Simulation summary

| Crystal | Symmetry | System | Functional | Result |
|---|---|---|---|---|
| Ga₂PAs | Pmn2₁, orthorhombic | - | PBEsol | first-shell Ga bond distance (max.) 2.449 angstrom |
| ScGaO₃ | C2/m, monoclinic | (010) plane strained biaxially by -2.4% | PBE | first-shell Ga bond distance (max.) 1.883 angstrom; out-of-plane strain normal to (010) 1.545 % |
| Ga₄PAsSb₂ | P1, triclinic | uniaxially strained by +1.5% along [100] | PBE | first-shell Ga bond distance (max.) 2.717 angstrom; average strain perpendicular to the loading direction -0.327 % |
| GaAlO₃ | Cm, monoclinic | (100) plane strained biaxially by +3% | PBEsol | first-shell Ga bond distance (max.) 2.092 angstrom; out-of-plane strain normal to (100) -3.517 % |
| InGaN2 | Cm | -0.5% uniaxial strain along [001] | PBEsol | first-shell Ga bond distance (max.) 1.999 angstrom; average strain perpendicular to the loading direction 0.160 % |
| InGa₄AlP₆ | Cm, monoclinic | (100) plane strained biaxially by +1% | PBEsol | first-shell Ga bond distance (max.) 2.398 angstrom; out-of-plane strain normal to (100) -0.606 % |
| InGa₂AlO₆ | Cm, monoclinic | uniaxially strained by +2% along [001] | PBE | first-shell Ga bond distance (max.) 1.927 angstrom; average strain perpendicular to the loading direction -0.689 % |
| Ti₂GaAl | Pmmm, orthorhombic | (001) plane strained biaxially by +1% | PBE | first-shell Ga bond distance (max.) 2.853 angstrom; out-of-plane strain normal to (001) -0.702 % |
| In₄GaSb₅ | Imm2, orthorhombic | - | PBEsol | first-shell Ga bond distance (max.) 2.704 angstrom |
| In₂GaSb₃ | Imm2, orthorhombic | - | PBEsol | first-shell Ga bond distance (max.) 2.688 angstrom |
| In₂AlGaO₆ | Cm, monoclinic | (100) plane strained biaxially by +1.5% | PBEsol | first-shell Ga bond distance (max.) 1.921 angstrom; out-of-plane strain normal to (100) -1.349 % |
| Ag₂Ga₂SeS₃ | P1, triclinic | - | PBEsol | first-shell Ga bond distance (max.) 2.564 angstrom |